Calculated properties

SnPb3TeSe3 (Cm) was studied in MACE-MPA-0 (machine-learned potential), where its E_form equals -0.49 eV/atom.

L11 PtCu (R-3m) was studied in PW91, where its E_form equals -0.16 eV/atom.

Within MACE-MPA-0+D3(BJ) (machine-learned potential), PbSiI₆ (C2, no. 5) is found to have an E_form of -0.66 eV/atom.

BaSrTi2O6 (P4/mmm) was studied in GGA-PBE (remark: doubtful), where its E_form equals -3.12 eV/atom.